DFT (r2SCAN) gives HfFe3Al2 (space group P-3m1) an enthalpy of formation of -0.16 eV per atom.

r²SCANh gives AgSc31Se32S16 (space group C2/m) an enthalpy of formation of -2.02 eV per atom.

DFT (r2SCAN) predicts that Cs7LiGe8 (space group Pa-3) has an enthalpy of formation of -0.34 eV per atom.

DFT (r2SCAN) predicts that Cd16PdTe16 (space group I-43m) has an enthalpy of formation of -0.52 eV per atom.

DFT (r2SCAN) predicts that Zn2Sn3Ta2O13 (space group P-1) has an enthalpy of formation of -2.23 eV per atom.

DFT (r2SCAN) predicts that CoIr2Pd (space group R3m) has an enthalpy of formation of 0.08 eV per atom.

r²SCAN+rVV10 predicts that NaSr4GaAs2Te3 (space group C2/c) has an enthalpy of formation of -1.49 eV per atom.

r²SCAN0 predicts that Sr16CuZr7O32 (space group P2/m) has an enthalpy of formation of -3.22 eV per atom.

DFT (r2SCAN) gives As7PO20 (space group P1) an enthalpy of formation of -1.28 eV per atom.

DFT (r2SCAN) gives omega-phase Ti an enthalpy of formation of 0.00 eV per atom.

DFT (r2SCAN) gives Ca2Sc8Pt9 (space group P4/mmm) an enthalpy of formation of -1.21 eV per atom.

DFT (r2SCAN) predicts that Zr15WO9N16 (space group R3) has an enthalpy of formation of -2.33 eV per atom.

DFT (r2SCAN) predicts that PrTh3Al8 (space group Pmmn) has an enthalpy of formation of -0.48 eV per atom.

r²SCAN+U predicts that Sr2FeAlO5 (space group Ima2) has an enthalpy of formation of -2.88 eV per atom.

r²SCAN+rVV10 gives La3GeTe2 (space group I4/mmm) an enthalpy of formation of -1.61 eV per atom.

HSE06+D3 gives SiS (space group P2_1/c) an enthalpy of formation of -0.48 eV per atom.

r²SCAN+rVV10 predicts that Cs2Sc5S6 (space group R-3m) has an enthalpy of formation of -1.90 eV per atom.

r²SCAN+rVV10 gives BaPaWN4 (space group P4/nmm) an enthalpy of formation of -1.40 eV per atom.

r²SCAN+rVV10 gives Pb4Zr3TiO12 (space group Pm) an enthalpy of formation of -2.71 eV per atom.

DFT (r2SCAN) gives Rh3Nb4O14 (space group P42/mnm) an enthalpy of formation of -2.19 eV per atom.

DFT (r2SCAN) predicts that Ga3RhO6 (space group R-3) has an enthalpy of formation of -1.75 eV per atom.

DFT-PBEsol gives Hf2Zr4Pb2SnC4 (space group P-6m2) an enthalpy of formation of -0.79 eV per atom.

DFT (r2SCAN) gives HgPt4Te3 (space group R-3m) an enthalpy of formation of -0.24 eV per atom.

DFT (r2SCAN) gives Ba3O2(O2) (space group Cmcm) an enthalpy of formation of -2.46 eV per atom.